Within r²SCAN, Be₂Sn₂P₃Bi (C2) is found to have a formation enthalpy of -0.13 eV/atom.
C₇H₈S (P2₁) (at p = 6 GPa) was studied in r²SCAN+D3(BJ), where its average volume per atom equals 7.9 Å3/atom.
Within TM, As₂Ga₂S₃Te₃ (R3m) (biaxial ε_∥ = +1%, (0001) plane) (remark: doubtful: the average over energy may be far from the value at the Fermi level itself, and can even change the other way) is found to have a DOS within ~0.2 eV of E_F of 0.119 states/eV per atom.
Ni₂W (I4/mmm) was studied in HSE06, where its DOS within ~0.2 eV of E_F equals 0.204 states/eV per atom and its average band velocity magnitude at E_F equals 3.454 10⁵ m/s.